Task: estimate the PW91 result for an ultrathin sheet of Ge1 S1 Se1 (remark: doubtful).
Answer: valence band maximum below the vacuum level 6.10 eV

Task: estimate the vdW-DF2 result for C1 Ca1 F1 K1 O3(11-20) surface [No. 187] (10.3 Å film) (remark: doubtful: it includes the strain energy of another functional's geometry).
Answer: specific surface energy 0.63 J/m^2

Q: What does PBEsol give for yttrium nickel borocarbide [No. 139]?
A: The V/N is 10.6 Å^3/atom.

Q: What does PBE0 give for Al1 In1 Mg1 O4(11-20) surface [No. 160] (5.0 Å film)?
A: The computed band gap is 3.82 eV.

Q: What does PBE give for an ultrathin sheet of Al2 I2 P2 Zn1 (remark: doubtful)?
A: The electron affinity χ is 3.33 eV.

Task: estimate the PBEsol result for Ag3NbTe2S2 [Cmm2].
Answer: density ρ 5.402 g/cm^3, average nearest-neighbor distance ⟨d_NN⟩ 2.482 Å, lattice parameter along the a axis 8.290 Å, unit-cell parameter b 8.967 Å, lattice parameter c 6.086 Å and mean bond length at the S site for 4-fold coordination 2.453 Å

Task: estimate the MS2 result for a sheet of 1T-HfS2 [P-3m1] (1 layer).
Answer: computed band gap 1.47 eV
Measurements on bulk HfS2 (P-3m1) find a band gap of 1.96 eV (indirect).

Task: estimate the PBE+D3(BJ) result for an ultrathin sheet of Ga2 S1 Se1 [No. 8] (2 layers).
Answer: electron effective mass 0.19 mₑ